Simulation summary

Task: estimate the MACE-MPA-0 (machine-learned potential) result for Zr<sub>3</sub>Sc<sub>3</sub>Rh<sub>4</sub>In<sub>6</sub> (Amm2, no. 38) (remark: without LO-TO splitting).
Answer: ω<sub>max</sub>(Γ) 195 cm⁻¹

Task: estimate the HSE06 result for MoRu<sub>2</sub>Zn (Fm-3m, no. 225) (remark: without LO-TO splitting).
Answer: ω<sub>max</sub>(Γ) 248 cm⁻¹

Task: estimate the PET-MAD-S 1.6 (machine-learned potential) result for Mg<sub>2</sub>SnCdS<sub>4</sub> (C2/m, no. 12) (remark: without LO-TO splitting).
Answer: ω<sub>max</sub>(Γ) 280 cm⁻¹

Task: estimate the EAM (force field) result for PtCoAl (Pnma, no. 62) (remark: without LO-TO splitting).
Answer: ω<sub>max</sub>(Γ) 314 cm⁻¹

Q: What does MACE-MPA-0 (machine-learned potential) give for SrAg<sub>3</sub>Ga (I4mm, no. 107) (remark: doubtful: it relaxed to a cell whose proportions differ from the given one's by over 8%; without LO-TO splitting)?
A: The ω<sub>max</sub>(Γ) is 157 cm⁻¹.

Task: estimate the MEAM (force field) result for CoPd<sub>2</sub> (Immm, no. 71) (remark: without LO-TO splitting).
Answer: ω<sub>max</sub>(Γ) 268 cm⁻¹

Task: estimate the PBEsol result for Ti<sub>2</sub>ZrCo<sub>3</sub> (P4/mmm, no. 123) (remark: without LO-TO splitting).
Answer: ω<sub>max</sub>(Γ) 302 cm⁻¹

Q: What does PBEsol give for NaScTi2O6 (R3) (remark: without LO-TO splitting)?
A: The ω<sub>max</sub>(Γ) is 794 cm⁻¹.

Task: estimate the MACE-MPA-0 (machine-learned potential) result for AgCo<sub>2</sub>Cu<sub>2</sub>Al<sub>5</sub> (C2/m, no. 12) (remark: without LO-TO splitting).
Answer: ω<sub>max</sub>(Γ) 346 cm⁻¹

Task: estimate the PBEsol+SOC result for MgTaRh2 (P4/mmm) (remark: doubtful: it relaxed to a cell whose proportions differ from the given one's by over 8%; without LO-TO splitting).
Answer: ω<sub>max</sub>(Γ) 318 cm⁻¹

Task: estimate the PBEsol result for Ti<sub>2</sub>TaNbNi<sub>2</sub>Si<sub>10</sub> (I4/mmm, no. 139) (remark: without LO-TO splitting).
Answer: ω<sub>max</sub>(Γ) 469 cm⁻¹

Q: What does SevenNet-l3i5 (machine-learned potential) give for NpIr<sub>2</sub>Ge<sub>2</sub> (I4/mmm, no. 139) (remark: without LO-TO splitting)?
A: The ω<sub>max</sub>(Γ) is 292 cm⁻¹.

Q: What does PET-OMat-S (machine-learned potential) give for Co3Mn2Ru2Ni (P-4m2) (remark: without LO-TO splitting)?
A: The ω<sub>max</sub>(Γ) is 247 cm⁻¹.

Q: What does PBEsol give for Hg2GaAlCl4 (Cm) (remark: without LO-TO splitting)?
A: The ω<sub>max</sub>(Γ) is 488 cm⁻¹.

Task: estimate the SevenNet-0 (machine-learned potential) result for Ga<sub>4</sub>As<sub>3</sub>F<sub>3</sub> (Cm, no. 8) (remark: without LO-TO splitting).
Answer: ω<sub>max</sub>(Γ) 419 cm⁻¹

Task: estimate the PBEsol result for MgTaIr<sub>2</sub> (P4/mmm, no. 123) (remark: without LO-TO splitting).
Answer: ω<sub>max</sub>(Γ) 351 cm⁻¹

Task: estimate the PBEsol result for MgHgSn<sub>2</sub>As<sub>4</sub> (I-4, no. 82) (remark: without LO-TO splitting).
Answer: ω<sub>max</sub>(Γ) 285 cm⁻¹

Q: What does PBEsol give for MnAlB (C2/m, no. 12) (remark: without LO-TO splitting)?
A: The ω<sub>max</sub>(Γ) is 964 cm⁻¹.

Q: What does PET-OMAD-S+D3(BJ) (machine-learned potential) give for As2SnTeSe4 (P1) (remark: without LO-TO splitting)?
A: The ω<sub>max</sub>(Γ) is 249 cm⁻¹.

Q: What does PET-MAD-S 1.6+D3(BJ) (machine-learned potential) give for C<sub>5</sub>H<sub>5</sub>BrIN (P2<sub>1</sub>/m, no. 11) (remark: without LO-TO splitting)?
A: The ω<sub>max</sub>(Γ) is 3220 cm⁻¹.

Q: What does PBEsol give for InGa4P4Sb (Imm2) (remark: without LO-TO splitting)?
A: The ω<sub>max</sub>(Γ) is 370 cm⁻¹.

Q: What does HSE06 give for MgPd<sub>6</sub>Al (P4/mmm, no. 123) (remark: without LO-TO splitting)?
A: The ω<sub>max</sub>(Γ) is 246 cm⁻¹.

Q: What does MACE-MPA-0 (machine-learned potential) give for SrCd<sub>4</sub>Mg (P4/mmm, no. 123) (remark: without LO-TO splitting)?
A: The ω<sub>max</sub>(Γ) is 164 cm⁻¹.

Q: What does PBEsol give for Pd<sub>8</sub>Li (I4/mmm, no. 139) (remark: without LO-TO splitting)?
A: The ω<sub>max</sub>(Γ) is 374 cm⁻¹.

Q: What does PET-OMAD-S (machine-learned potential) give for BaNbSbO6 (P312) (remark: without LO-TO splitting)?
A: The ω<sub>max</sub>(Γ) is 678 cm⁻¹.

Task: estimate the SevenNet-l3i5 (machine-learned potential) result for Nb3Cr (C2/m) (remark: doubtful: it relaxed to a cell whose proportions differ from the given one's by over 8%; without LO-TO splitting).
Answer: ω<sub>max</sub>(Γ) 232 cm⁻¹

Q: What does MACE-MPA-0 (machine-learned potential) give for TiCo<sub>2</sub>Sn (P4/mmm, no. 123) (+0.5% biaxial strain in the (001) plane) (remark: without LO-TO splitting)?
A: The ω<sub>max</sub>(Γ) is 255 cm⁻¹.

Task: estimate the PET-MAD-S 1.6 (machine-learned potential) result for Pd3Al (Fm-3m) (remark: without LO-TO splitting).
Answer: ω<sub>max</sub>(Γ) 222 cm⁻¹

Task: estimate the PBEsol result for InAl<sub>3</sub>N<sub>4</sub> (Pm, no. 6) (+1% biaxial strain in the (001) plane) (remark: without LO-TO splitting).
Answer: ω<sub>max</sub>(Γ) 757 cm⁻¹

Q: What does EAM (force field) give for FeCoPtAu<sub>5</sub> (Pmm2, no. 25) (remark: without LO-TO splitting)?
A: The ω<sub>max</sub>(Γ) is 189 cm⁻¹.

Q: What does MACE-MPA-0 (machine-learned potential) give for LiHfCoGe (F-43m) (remark: without LO-TO splitting)?
A: The ω<sub>max</sub>(Γ) is 491 cm⁻¹.

Q: What does r2SCAN give for CsGeBiCl6 (P312) (remark: without LO-TO splitting)?
A: The ω<sub>max</sub>(Γ) is 246 cm⁻¹.